Computed values

Ag2BeGeSe4 (space group I-42m)
functional: G0W0 with spin-orbit coupling
calculated band gap: 0.8 eV

Cu16Mo8O31S (space group P1)
functional: r2SCANh
calculated band gap: 2.0 eV

Bi2GaBa (space group C2/c)
functional: HSE06 with spin-orbit coupling
calculated band gap: 0.0 eV

SnXe7I8F56 (space group C2/m)
functional: HSE06
calculated band gap: 3.6 eV

NiSc2P (space group Amm2)
functional: r²SCAN
calculated band gap: 0.0 eV

Pt5SrSi12 (space group C2/m)
functional: r²SCAN
calculated band gap: 0.0 eV

Er3Cu3Sb4 (space group I-43d)
functional: HSE06
remark: 4f levels left out
calculated band gap: 0.7 eV

Tb2PbSe4 (space group P2/m)
functional: r2SCAN+rVV10
remark: 4f levels left out
calculated band gap: 1.8 eV

Ho2S3 (space group Pnma)
functional: r²SCAN
remark: 4f levels left out
calculated band gap: 0.9 eV
measured: Ho2S3 (monoclinic, P21/m): band gap 2.58 eV

Fe2ZrSi2 (space group Pbcm)
functional: r²SCAN
calculated band gap: 0.0 eV

LuBi3O6 (space group R-3)
functional: HSE06
calculated band gap: 3.6 eV

TiGeTe4 (space group Cmc2_1)
functional: HSE06
calculated band gap: 0.7 eV

ZnAg2SiTe4 (space group I-4)
functional: an optimally tuned hybrid with spin-orbit coupling
calculated band gap: 1.6 eV

Cu2CdSiSe4 (space group Pmn21)
functional: DD-r2SCANH with spin-orbit coupling
calculated band gap: 1.6 eV

TaMnO4 (space group P-1)
functional: r2SCANh
calculated band gap: 2.4 eV

TlAlF4 (space group P4/mbm)
functional: r2SCAN+rVV10
calculated band gap: 4.7 eV

Cd4Te2SeS (space group I-42m)
functional: DD-RSH-CAM with spin-orbit coupling
calculated band gap: 1.5 eV

Sn8Tl7NaP8S32 (space group P1)
functional: HSEsol
calculated band gap: 2.2 eV

NbMg2N3 (space group C2/m)
functional: r²SCAN
calculated band gap: 1.2 eV

Sn16Zn15ZrSb16P16 (space group P1)
functional: r2SCAN+rVV10
calculated band gap: 0.0 eV

Ag2TeO3 (space group P21/c)
functional: HSE06+D3
calculated band gap: 3.2 eV

BeSiP2 (space group I-42d)
functional: an optimally tuned hybrid
calculated band gap: 2.0 eV

Mo31SnS64 (space group P-6m2)
functional: HSE06
calculated band gap: 0.5 eV

GaZn2NaSe4 (space group I-4)
functional: HSE06
calculated band gap: 2.1 eV

SrSiO3 (space group P-1)
functional: r²SCAN
calculated band gap: 5.2 eV

SnTi4Zr12Ba15O48 (space group R3m), start: r²SCAN
functional: GW (G0W0@r2SCAN)
calculated band gap: 4.3 eV

Ba3Mg8SbP8O32 (space group P-1)
functional: r2SCAN0
calculated band gap: 3.6 eV

NbErO4 (space group C2/c)
functional: r²SCAN
remark: 4f levels left out
calculated band gap: 4.1 eV

La11V4O26 (space group P-1)
functional: r2SCAN+U
calculated band gap: 0.0 eV

YSc24In7S48 (space group R3)
functional: r2SCANh
calculated band gap: 2.4 eV

Nb2SeF14 (space group P2_1/c)
functional: HSE06
calculated band gap: 7.0 eV

tetragonal spinel Mn2CoO4
functional: HSE06
calculated band gap: 1.7 eV